Compound	Space group	System	Method	Remark	Result
Ba$_{4}$Ta$_{2}$O$_{9}$	P6$_{3}$/m, no. 176	Ta-site Ir, sublattice concentration 1/4	r²SCAN	-	lattice constant a 6.074 Å; lattice constant c 16.46 Å; mean distance from the doped site to its 3 nearest neighbours 1.922 Å; change in volume per atom -1.237 %
TlCoB2O6	R-3	neutral O vacancy, 30-atom cell	PBEsol	doubtful: the moment doesn't fit the electron count, so bands are partly filled on this k-mesh	net spin moment of the cell 2.403 μB; largest spin moment on one atom 2.233 μB
GdAuCu$_{4}$	F-43m, no. 216	neutral C at an interstitial site, 24-atom supercell, referenced to the pure elements	PET-OMat-S (machine-learned potential)	-	formation energy 2.39 eV
Ta$_{5}$W$_{4}$Ru (110)	P4/mmm, no. 123	film thickness 6.8 Å	PBEsol	-	density of states within about 0.2 eV of the Fermi level 1.004 states/eV per atom
Au12Ge	Im-3	Pd substituting for Au, 1 in 24	r2SCAN+rVV10+SOC	doubtful	density of states within about 0.4 eV of the Fermi level 0.356 states/eV per atom
KBaSb	P31m	Sn substituting for Sb (next to 3 Ba and 6 K), 1 in 18	r²SCAN	-	net spin moment of the cell 1 μB; largest spin moment on one atom 0.509 μB
Rh3Pt	Pm-3m	Fe substituting for Rh, 1 in 24	HSE06	-	largest spin moment on one atom 3.766 μB
CoSi	P2$_{1}$/c, no. 14	Co-site Mn, sublattice concentration 1/16	r²SCAN	-	substitution energy 0.74 eV
Mn$_{2}$Rh$_{2}$CoIrSi$_{2}$	P-4m2, no. 115	-	PBEsol	-	net magnetic moment 1.23 μB per atom
Hf$_{3}$S$_{2}$Se$_{3}$Te	Cm, no. 8	atomically thin sheet, number of layers: 2	optB86b-vdW	-	calculated band gap 0.15 eV
RuPt$_{2}$CuAl$_{8}$	P422, no. 89	Pt-site Fe (next to 8 Al and 2 Cu), sublattice concentration 1/8	HSE06	doubtful: the cells may differ in a second way, such as a distortion that only some of them made, so their differences needn't come from the stated change	density of states within about 0.4 eV of the Fermi level 0.291 states/eV per atom
Sc$_{5}$ZrRh$_{6}$	C2/m, no. 12	Rh-site Pd (next to 6 Sc and 2 Zr), sublattice concentration 1/18	BEEF-vdW	doubtful: it includes the strain energy of another functional's geometry	substitution energy 0.43 eV
W$_{2}$MoCo$_{3}$ (110)	Pmm2, no. 25	film thickness 6.4 Å	LDA	-	calculated band gap 0.00 eV
Ti$_{4}$MnIr	-	film, in (110) orientation,, slab thickness of about 8 Å	r²SCAN	doubtful	net magnetic moment 0.05 μB per atom
Ti$_{2}$MoAl	P4/mmm, no. 123	neutral Ti vacancy defect, 32-atom supercell, referenced to the pure elements	r²SCAN	-	formation energy 3.68 eV
Sc$_{3}$TaNb$_{2}$C$_{6}$ (010)	C2/m, no. 12	film thickness 4.8 Å	HSE06	-	density of states within about 0.2 eV of the Fermi level 0.369 states/eV per atom